Computed values

Calculations on an unsupported 1.09-nm-thick nanosheet with (112) faces, made of niobium phosphide (I41md) (asymmetric slab of 10 atomic layers, ordered F adlayer (3.4 atoms/nm²) on the Nb-terminated top surface) with PBEsol on rescaled r2SCAN geometries (remark: not checked against measurements) yield an adsorption energy per F atom (against ½ F2, negative if bound, without zero-point energy) of -4.71 eV. Calculations on an unsupported 2.99-nm-thick nanosheet with (0001) faces, made of ruthenium (P63/mmc) (14 atomic planes, ordered array of 7.9 F adatoms per nm² on the upper surface) with PBEsol on rescaled r2SCAN geometries (remark: not checked against measurements) yield an adsorption energy per F atom (against ½ F2, negative if bound, without zero-point energy) of -3.01 eV.